Crystal	Space group	System	Functional	Remark	Result
monoclinic HfO2	-	nearest-neighbor Li_i–Sn_Hf pair, charge 0, spin 1/2, about C1 symmetry, nucleus: O with 2 Hf at 2.03 to 2.12 Å, 1 Sn at 2.18 Å and 1 Li at 2.21 Å, 2.18 Å from the atom with the most spin	HSE06 hybrid DFT	this charge is never the stable one	isotropic ¹⁷O HFCC -91.0 MHz; uniaxial hyperfine constant b of the oxygen-17 nucleus (A∥ = a + 2b) -11.6 MHz; quadrupolar coupling constant χ of oxygen-17 -2.42 MHz; ηQ 0.39; atomic spin population (Voronoi partitioning) 0.079 electrons; Ns↑ − Ns↓ in the atom's PAW sphere 0.010 electrons
alpha-Al2O3	R-3c	Ta on Al's site, charge 0, spin 1, about C3 symmetry, nucleus: O with 4 Al at 1.86 to 2.00 Å, 3.22 Å from the atom with the most spin, mean of 3 alike	DD-PBE0 on HSE06 geometries	-	isotropic ¹⁷O HFCC -1.16 MHz; uniaxial hyperfine constant b of the oxygen-17 nucleus (A∥ = a + 2b) -0.55 MHz; quadrupolar coupling constant χ of oxygen-17 2.32 MHz; atomic spin population (Voronoi partitioning) 0.011 electrons
baddeleyite (ZrO2)	-	vanadium-for-zirconium substitution, charge 0, spin 1/2, about C1 symmetry, nucleus: O with 1 V at 1.87 Å and 2 Zr at 2.09 to 2.18 Å, 1.87 Å from the atom with the most spin	PBEsol on HSE06 geometries	-	isotropic ¹⁷O HFCC 4.62 MHz; uniaxial hyperfine constant b of the oxygen-17 nucleus (A∥ = a + 2b) -6.23 MHz; quadrupolar coupling constant χ of oxygen-17 -1.96 MHz; atomic spin population (Voronoi partitioning) 0.021 electrons